{"formula": "gas-phase reaction Mn(Me-amd)2 + H2O → Mn(OH)(Me-amd) + HMe-amd", "case": "Me-amd: N,N'-dimethylacetamidinato", "xc": "ωB97M-V//PBE0-D3(BJ)", "remark": "not checked against measurements", "reaction enthalpy at 298 K [kJ/mol]": 41.8, "Gibbs energy of reaction at 298 K and 1 bar [kJ/mol]": 31, "Gibbs energy of reaction at 500 K and 1 bar [kJ/mol]": 21, "Gibbs energy of reaction at 700 K and 1 bar [kJ/mol]": 11}
{"formula": "the gas-phase reaction Ti(N(CH3)2)3Cp → Ti(N(CH3)2)3 + Cp", "xc": "ωB97M-V//PBE0-D3(BJ)", "remark": "not checked against measurements; unsure, as CCSD(T) disagrees", "reaction enthalpy at 298 K [kJ/mol]": 323.7}
{"formula": "gas-phase abstraction Ir(EtCp)(cod) + H → Ir(cyclo[C(CH2CH2)CHCHCHCH])(cod) + H2", "case": "cod: 1,5-cyclooctadiene", "xc": "ωB97M-V//ωB97X-D3(BJ)", "remark": "this method missed its lab check on transition metals' reaction enthalpies", "reaction enthalpy at 298 K [kJ/mol]": -7.7, "Gibbs energy of reaction at 100 °C and 1 bar [kJ/mol]": -16.8, "Gibbs energy of reaction at 200 °C and 1 bar [kJ/mol]": -19.7, "Gibbs energy of reaction at 300 °C and 1 bar [kJ/mol]": -22.7, "Gibbs energy of reaction at 400 °C and 1 bar [kJ/mol]": -25.9}
{"formula": "gas-phase reaction CH3CH(OH)CH2NCH2 → CH3C(CH2)OH + CH2NH", "xc": "rev-vdW-DF2//PBE0-D3(BJ)", "remark": "not checked against measurements", "reaction enthalpy at 298 K [kJ/mol]": 61.9}
{"formula": "the gas-phase reaction In(OMe)3 → InH(OMe)2 + HCHO", "xc": "PBE0-D3(BJ)", "remark": "not checked against measurements", "reaction enthalpy at 298 K [kJ/mol]": 93.3, "reaction entropy at 298 K and 1 bar [J/(mol K)]": 157}
{"formula": "gas-phase reaction CH3CH2OH + Si(O)(OSiH3)3 → CH3CHOH + Si(OH)(OSiH3)3", "case": "second reactant: a molecular model of a non-bridging oxygen, which is an Si-O radical; surface modeled: silica", "xc": "PBE0-D3(BJ)//ωB97X-D3(BJ)", "remark": "not checked against measurements", "reaction enthalpy at 298 K [kJ/mol]": -117.5}
{"formula": "the gas-phase addition WO2Cl2 + CH4 → W(CH3O)(OH)Cl2", "xc": "PW6B95-D3(BJ)//ωB97X-D3(BJ)", "remark": "not checked against measurements; strong spin-orbit coupling is left out", "reaction enthalpy at 298 K [kJ/mol]": 201.9}
{"formula": "gas-phase reaction PtO → Pt + O", "xc": "optB88-vdW//PBE0-D3(BJ)", "remark": "not checked against measurements; spin-orbit coupling is treated only roughly; a ground state's spin is unsure", "reaction enthalpy at 298 K [kJ/mol]": 436.6}
{"formula": "gas-phase reaction Al(tBu)3 + H2O → Al(tBu)2(OH) + isobutane", "xc": "ωB97M-V//PBE0-D3(BJ)", "remark": "not checked against measurements", "reaction enthalpy at 298 K [kJ/mol]": -170.6, "Gibbs energy of reaction at 298 K and 1 bar [kJ/mol]": -183, "Gibbs energy of reaction at 500 K and 1 bar [kJ/mol]": -191, "Gibbs energy of reaction at 700 K and 1 bar [kJ/mol]": -198}
{"formula": "the gas-phase ligand exchange Cu(dmap)2 + Si2H6 → CuH(dmap) + CH3N(CH3)CH2CH(CH3)OSiH2SiH3", "case": "dmap: 1-dimethylamino-2-propoxide", "xc": "PW6B95-D3(BJ)//ωB97X-D3(BJ)", "remark": "not checked against measurements", "reaction enthalpy at 298 K [kJ/mol]": 52.5}
{"formula": "the gas-phase reaction ZnF2 + H2O → ZnF(OH) + HF", "xc": "PBE0-D3(BJ)", "remark": "not checked against measurements", "reaction enthalpy at 298 K [kJ/mol]": 23.3, "reaction entropy at 298 K and 1 bar [J/(mol K)]": 9}
{"formula": "gas-phase reaction IrCp(CO)2 + NH3 → Ir(NH2)(CO)2 + CpH", "xc": "ωB97M(2)//PBE0-D3(BJ)", "remark": "not checked against measurements", "reaction enthalpy at 298 K [kJ/mol]": 177.9}
{"formula": "gas-phase formation of ZrClF3 and SiH2ClF from ZrF4 and SiH2Cl2 via ligand exchange", "xc": "CCSD(T)//ωB97X-D3(BJ)", "remark": "not checked against measurements", "reaction enthalpy at 298 K [kJ/mol]": -26.0}
{"formula": "the gas-phase reaction Al(iPr-amd)(CH3)2 → Al(iPr-amd)(CH3) + CH3", "case": "iPr-amd: N,N'-diisopropylacetamidinate", "xc": "CCSD(T)//PBE0-D3(BJ)", "remark": "not checked against measurements", "reaction enthalpy at 298 K [kJ/mol]": 356.0}
{"formula": "the gas-phase reaction Nb(CH3)3Cl2 → Nb(CH3)Cl2 + C2H6", "xc": "rev-vdW-DF2//PBE0-D3(BJ)", "remark": "not checked against measurements", "reaction enthalpy at 298 K [kJ/mol]": 111.5}
{"formula": "gas-phase reaction BH2(NEtMe) → BH3 + MeN=CHMe", "xc": "PBE0-D3(BJ)", "remark": "not checked against measurements", "reaction enthalpy at 298 K [kJ/mol]": 249.6, "reaction entropy at 298 K and 1 bar [J/(mol K)]": 151}